DFT results

Within LDA, HgI2 in I41/amd, tetragonal is found to have a theoretical minimum direct band gap of 1.254 eV. Measurements on HgI2 (tetragonal (red), P42/nmc) find a band gap of 2.1 eV (single crystal).